DFT results

## ruthenium in No. 194, (0001) cleavage through a layer of substitutional V on Ru sites, 3.95 V per nm² or 1 per 4 primitive cells of the plane, neutral cell, cut between atomic planes 2.13 Å apart
RPBE on rescaled r²SCAN geometries results
remark: the same calculation in r2SCAN missed its lab check; may be of another magnetic state
relaxed ΔW_sep per V atom (bulk-to-surface E_seg, negative if embrittling): 0.09 eV
relative shift of the relaxed separation work from the pure-crystal value: 1.1 %